Computed values

At the DFT (r2SCAN) level, lanthanum platinum antimonide (La$_{2}$Pt$_{3}$Sb) (Fmmm, #69) shows an interband ε2 (3 eV) of 13 and an interband ε2 (5 eV) of 8.9. According to DFT (r2SCAN), Sr$_{2}$Cu$_{2}$Ga intermetallic (C2/c, #15) has an interband ε2 (0.5 eV) of 72, an interband ε2 (0.75 eV) of 48, an interband ε2 (1 eV) of 35, an interband ε2 (1.25 eV) of 25, an interband ε2 (1.5 eV) of 19 and an interband ε2 (2 eV) of 13. At the DFT (r2SCAN) level, LaCu$_{2}$Al$_{5}$ intermetallic (Immm, #71) shows an interband ε2 (0.5 eV) of 51, an interband ε2 (0.75 eV) of 43, an interband ε2 (1 eV) of 35, an interband ε2 (1.25 eV) of 35, an interband ε2 (1.5 eV) of 32 and an interband ε2 (2 eV) of 34. At the r2SCAN+rVV10 level, Pd2IrTe6 (P-31m) shows an interband ε2 (3 eV) of 11 and an interband ε2 (5 eV) of 4.5.